DFT results

crystal & space group & observed & theory & remark & result \\
\hline
LaGa$_{0.5}$Sc$_{0.5}$O$_{3}$/K$_{0.5}$Na$_{0.5}$SbO$_{3}$ heterojunction on a (001) GdScO$_{3}$ substrate & - & - & a dielectric-dependent hybrid + spin-orbit coupling & - & ΔE$_{v}$ (LaGa$_{0.5}$Sc$_{0.5}$O$_{3}$ relative to K$_{0.5}$Na$_{0.5}$SbO$_{3}$) 0.567 eV; calculated E$_{g}$(LaGa$_{0.5}$Sc$_{0.5}$O$_{3}$) 6.58 eV; calculated E$_{g}$(K$_{0.5}$Na$_{0.5}$SbO$_{3}$) 2.19 eV \\
rhombohedral Ca$_{2}$PI (10$\bar{1}$4)/cubic SrTiO$_{3}$ (100) & - & - & r2SCAN+rVV10 with HSE06 band edges & - & ΔE$_{v}$ (Ca$_{2}$PI relative to SrTiO$_{3}$) 2.54 eV; ΔE$_{c}$ (Ca$_{2}$PI relative to SrTiO$_{3}$) 1.53 eV \\
TiTaSi & Fddd & - & r2SCAN & - & crystallographic density D$_{x}$ 9.02 g/cm3; formation energy with respect to competing phases -2 meV per atom; atomisation energy per atom 6.45 eV atom⁻¹; electronic density of states at the Fermi level N(E$_{F}$) 0.66 per eV per atom \\
cubic InP (111)A with a tetragonal LaOF (101) overlayer, lattice match 3 & - & - & r2SCAN+rVV10 & - & ideal work of separation 1.11 J m-2; closest atomic contact across the interface 2.20 Å; interfacial dipole shift -1.03 eV \\
Fm-3m Au(100) on F-43m CdTe(100) & - & Au on CdTe: Schottky barrier for electrons 0.74 eV (film, n-type, (100) epitaxial layer, ideality factor 1.0-1.1, I-V), Schottky barrier for holes 0.68 eV (interface Fermi level above valence band maximum) & r2SCAN+rVV10 with HSE06 band edges & this method failed a lab check: a barrier's change between two metals on one substrate & n-type SBH 0.683 eV; p-type SBH 0.608 eV \\
1L-phosphorene on a CuZn (110) electrode & - & - & r2SCAN+rVV10 with HSE06 band edges & this method failed a lab check: a barrier's change between two contacts, against spectra & n-type SBH 0.491 eV; p-type SBH 1.03 eV \\
orthorhombic Ba$_{3}$P$_{4}$ (010) with a cubic CoSi$_{2}$ (111) overlayer & - & - & r2SCAN+rVV10 & this method failed a lab check: work of separation & ideal work of separation 1.13 J m-2 \\
Y4Mg3O9 & R32 & - & r2SCAN & - & crystallographic density D$_{x}$ 4.30 g/cm3; formation energy with respect to competing phases 255 meV per atom; atomisation energy per atom 6.23 eV atom⁻¹ \\
NbN on Cd2SeTe(001) & - & - & r2SCAN with HSE06 band edges & this method failed a lab check: a barrier's change between two contacts on one III–V crystal; this method failed a lab check: a barrier's change between two nitrides or other such compounds on Si or Ge & n-type SBH 0.213 eV; p-type SBH 0.883 eV \\
cubic NaI (110) with a cubic Mg$_{2}$Si (110) overlayer & - & - & r2SCAN+rVV10 & - & ideal work of separation 0.668 J m-2; closest atomic contact across the interface 2.96 Å; interfacial dipole shift 1.31 eV \\
cubic TiC (100) with a cubic HfN (100) overlayer, lattice match 2 & - & - & r2SCAN+rVV10 & - & ideal work of separation 2.46 J m-2; closest atomic contact across the interface 2.40 Å; contact potential difference V$_{CPD}$ -2.09 eV \\
orthorhombic YScO$_{3}$ (001) with a cubic KH (110) overlayer & - & - & r2SCAN+rVV10 & - & ideal work of separation 1.06 J m-2; closest atomic contact across the interface 2.25 Å; interfacial dipole shift -1.90 eV \\
trigonal La$_{2}$O$_{3}$ (0001)/cubic AlP (111)A & - & - & r2SCAN+rVV10 with HSE06 band edges & - & ΔE$_{v}$ (La$_{2}$O$_{3}$ relative to AlP) -2.72 eV; ΔE$_{c}$ (La$_{2}$O$_{3}$ relative to AlP) 0.284 eV \\
vertical InSe/PbI$_{2}$ heterostructure of monolayers & - & - & r2SCAN+rVV10 with HSE06 band edges & - & ΔE$_{c}$ (InSe relative to PbI$_{2}$) 0.183 eV \\
cubic Rh (111)/rhombohedral AgInO$_{2}$ (01$\bar{1}$2) stack & - & - & r2SCAN+rVV10 with HSE06 band edges & this method failed a lab check: a barrier's change between two metals on one substrate & n-type SBH 0.137 eV; p-type SBH 1.48 eV \\
rhombohedral SnSb$_{2}$Te$_{4}$ (0001)/rhombohedral KTbS$_{2}$ (10$\bar{1}$1) & - & - & r2SCAN+rVV10 with HSE06 band edges & 4f levels left out & ΔE$_{v}$ (SnSb$_{2}$Te$_{4}$ relative to KTbS$_{2}$) 0.949 eV; ΔE$_{c}$ (SnSb$_{2}$Te$_{4}$ relative to KTbS$_{2}$) -1.97 eV \\
rhombohedral NaHF$_{2}$ (01$\bar{1}$2)/orthorhombic ZrO$_{2}$ (100) & - & - & r2SCAN+rVV10 with HSE06 band edges & - & ΔE$_{v}$ (NaHF$_{2}$ relative to ZrO$_{2}$) -3.82 eV; ΔE$_{c}$ (NaHF$_{2}$ relative to ZrO$_{2}$) 0.0947 eV \\
R-3m NaInS2(10-14) on Fm-3m BaTe(100) & - & - & r2SCAN+rVV10 with HSE06 band edges & - & ΔE$_{v}$ (NaInS$_{2}$ relative to BaTe) -1.19 eV; ΔE$_{c}$ (NaInS$_{2}$ relative to BaTe) -0.431 eV \\
cubic InP (100) with a hexagonal BeO (10$\bar{1}$0) overlayer & - & - & r2SCAN+rVV10 & - & ideal work of separation 0.802 J m-2; closest atomic contact across the interface 2.22 Å; interfacial dipole shift -0.201 eV \\
tetragonal ZrS (001) with a cubic TaN (100) overlayer & - & - & r2SCAN+rVV10 & - & ideal work of separation 1.30 J m-2; closest atomic contact across the interface 2.14 Å; contact potential difference V$_{CPD}$ -0.573 eV \\
amorphous P0.7In0.3O2.2 on GaN & - & - & r2SCAN with hybrid band edges & a learned potential made the glass & valence band discontinuity (barrier for holes) 1.93 eV \\
P3121 GeO2(10-11) on Fm-3m CdO(100) & - & - & r2SCAN+rVV10 with HSE06 band edges & - & ΔE$_{v}$ (GeO$_{2}$ relative to CdO) -1.90 eV; ΔE$_{c}$ (GeO$_{2}$ relative to CdO) 2.65 eV \\
rhombohedral GeSb$_{2}$Te$_{4}$ (0001)/cubic Na$_{2}$Se (111) & - & - & r2SCAN+rVV10 with HSE06 band edges & - & ΔE$_{v}$ (GeSb$_{2}$Te$_{4}$ relative to Na$_{2}$Se) 0.514 eV; ΔE$_{c}$ (GeSb$_{2}$Te$_{4}$ relative to Na$_{2}$Se) -2.21 eV \\
trigonal Te (10$\bar{1}$0) with a rhombohedral LiNbO$_{3}$ (11$\bar{2}$0) overlayer & - & - & r2SCAN+rVV10 & - & ideal work of separation 0.300 J m-2; closest atomic contact across the interface 2.72 Å; interfacial dipole shift 0.444 eV \\